{"formula": "rocksalt columbium carbide", "sg": "Fm-3m", "xc": "HSE06 hybrid DFT", "single-crystal elastic constant C33 [GPa]": 740, "single-crystal elastic constant C44 [GPa]": 195, "single-crystal elastic constant C66 [GPa]": 195, "experiment": "C44 = 150 GPa (rock salt, single crystal)"}
{"formula": "γ-copper monoiodide", "sg": "F-43m", "xc": "r²SCAN+rVV10", "isotropic shear modulus [GPa]": 15.5, "isotropic modulus of elasticity E [GPa]": 41.8, "Poisson coefficient ν in the isotropic approximation": 0.353, "single-crystal elastic constant C11 [GPa]": 59.2, "single-crystal elastic constant C12 [GPa]": 41.6, "single-crystal elastic constant C13 [GPa]": 41.6, "experiment": "C11 = 45.1 GPa (sphalerite), C12 = 30.7 GPa (sphalerite)"}